Task: estimate the TM result for a (110) slab of HfMoSi4 in P4/mmm (film thickness 9.1 Å).
Answer: work function Φ 4.2 eV

Q: What does DFT-r2SCAN give for Cd2Zn3Se2Te3 in Cm?
A: The ΔEf is -0.6 eV/atom.

Task: estimate the DFT-HSE06 result for substitutional magnesium on the indium site (site 1 of 4) in CaY2In9 in P4/mmm (site fraction 1/18).
Answer: density of states N(E) averaged over approximately EF ± 0.4 eV 0.370 states/eV per atom

Q: What does WC give for a (110) slab of VW2Ge3Si3 in I4mm (film thickness 9.1 Å)?
A: The density of states N(E) averaged over approximately EF ± 0.2 eV is 0.672 states/eV per atom.

Task: estimate the SevenNet-l3i5 (machine-learned potential) result for Ru substituting for Fe in Y2NbFeSi2 in P-4m2 (1 in 4).
Answer: energy of substitution -0.7 eV

Q: What does AM05 give for Ba3In2Bi3Sb in Cm (remark: doubtful: it includes the strain energy of another functional's geometry)?
A: The excess enthalpy over a mechanical mixture of C2/m Ba3In2Bi4 and C2/m Ba3In2Sb4 is 0.586 meV/atom.

Task: estimate the TASK result for CsRbLi2Mo2O8 in P3 (remark: doubtful).
Answer: mh* (harmonic average over directions) 6.419 m_0

Q: What does DFT-PBEsol give for a neutral phosphorus-site vacancy (site 4 of 7) in Al6BP7 in R3m (56-atom supercell, elemental reference states) (remark: doubtful)?
A: The E_f is 3.8 eV.

Task: estimate the DFT-HSE06 result for a (10-10) slab of Hf3Ir3GaGe2 in P-62m (film thickness 22.5 Å).
Answer: density of states N(E) averaged over approximately EF ± 0.2 eV 0.327 states/eV per atom

Q: What does PET-MAD-S 1.6+D3(BJ) (machine-learned potential) give for AgHg2InS4 in Cm?
A: The ΔEf is -0.4 eV/atom.

Task: estimate the vdW-DF-cx result for BaPdN in P42/mmc.
Answer: density of states N(E) averaged over approximately EF ± 0.4 eV 0.434 states/eV per atom

Task: estimate the DFT-r2SCAN result for Cs4LiNi5S8 in P1 (middle pair).
Answer: closest separation of the Li atom pair 7.913 Å

Task: estimate the HISS result for a (100) film of Sc4Ga2O (about 8 Å thick (on the ordered crystal's own axes), with Al for the outermost Sc).
Answer: work function Φ 3.7 eV

Q: What does DFT-PBEsol give for a film, in (100) orientation, of NbFe4B2 (around 8 Å in thickness, indices relative to the ordered structure's axes, outermost Fe exchanged for Os)?
A: The density of states N(E) averaged over approximately EF ± 0.2 eV is 1.019 states/eV per atom.

Task: estimate the optPBE-vdW result for the (11-20) surface of TaNbW4 in P-3m1 (9.0 Å film).
Answer: work function Φ 4.8 eV

Task: estimate the DFT-r2SCAN result for the (101) surface of Ta2NbO6 in P42/mnm (8.6 Å film).
Answer: mean nearest-neighbour (NN) spacing 1.928 Å, film thickness (nucleus to nucleus) 7.664 Å and minimum atomic pair distance r_min 1.858 Å

Task: estimate the BEEF-vdW result for a (110) slab of Pt4NiAg in P4/mmm (film thickness 7.8 Å).
Answer: work function Φ 5.5 eV

Task: estimate the DFT-r2SCAN result for a neutral Sb-on-Se antisite in Cu3SbSe4 in P-43m (32-atom cell).
Answer: density of states N(E) averaged over approximately EF ± 0.4 eV 0.408 states/eV per atom

Task: estimate the DFT-r2SCAN result for CuAgSnS2Se in P21.
Answer: mean atomic volume 23 Å^3/atom

Q: What does MACE-MPA-0 (machine-learned potential) give for a (110) slab of Hf4MoPd in P4/mmm (film thickness 9.4 Å)?
A: The surface energy is 1.7 J/m².

Task: estimate the DFT-HSE06 result for a (001) slab of NaVF4 in P21/c (film thickness 7.3 Å).
Answer: surface energy 0.5 J/m²

Task: estimate the DFT-HSE06 result for substitutional indium on the silver site in chalcopyrite AgAlTe2 (site fraction 1/8).
Answer: calculated widest gap in the density of states around EF 0.632 eV and calculated HOMO-LUMO gap 0.335 eV
Measurements on undoped AgAlTe2 (chalcopyrite, I-42d) find a band gap of 2.27 eV (300 K).

Q: What does DFT-PBEsol give for a neutral bismuth-site vacancy in CaAuBi in R-3m (24-atom supercell, elemental reference states)?
A: The E_f is 1.7 eV.

Task: estimate the GAM result for Nb substituting for Ta (site 4 of 4) in Ta4Cr2C3 in P3m1 (1 in 16).
Answer: density of states N(E) averaged over approximately EF ± 0.4 eV 0.444 states/eV per atom